Simulation summary

| Compound | System | Theory | Remark | Correlation energy U [eV] |
|---|---|---|---|---|
| O-site N dopant in a-InGaZnO4 (270 K/ps quench) | at an O position whose bonds measured 1.83 and 1.99 Å to Ga and 2.21 and 2.45 Å to In before the defect was created | DD-PBE0 | a learned potential made the glass; not checked against measurements, and a related check on crystals missed; a single hole may be bound too weakly; one site in one model; may include the glass's own relaxation | -0.05 |